Crystal & System & Theory & Remark & Distance from the attacked Si to the leaving N [Å] & Distance from the attacked Si to the molecule's Br [Å] & Distance from the molecule's Br to the transferred H [Å] & Distance from the leaving N to the transferred H [Å] \\
\hline
non-crystalline Hf$_{2}$Si$_{2}$O$_{5}$N$_{2}$ & reaction Si-N + HBr → Si-Br + H-N of one molecule with one Si-N bond, at one 1.78 Å bond picked for a low transition state, with the attacked Si bonded to 2 O and 2 N, and the leaving N to 1 Si and 3 Hf at angles of 98°, 112° and 136° to the bond, at the transition state & r²SCAN+rVV10 & a learned potential made the glass; other bonds change too; the highest of 2 saddles; a higher saddle may lie on the way & 1.92 & 2.76 & 2.27 & 1.05 \\
silicon-rich hydrogenated amorphous silicon nitride (SiN:H) with 13% H (modelled as Si52N56H16) & reaction Si-N + HBr → Si-Br + H-N of one molecule with one Si-N bond, at one 1.78 Å bond picked for a low transition state, with the attacked Si bonded to 3 N and 1 Si, and the leaving N to 3 Si at angles of 103° and 113° to the bond, in the product & r²SCAN+rVV10 & the glass is a bond-switching model; the attacked bond doesn't fully break & 2.01 & 2.49 & 2.39 & 1.04 \\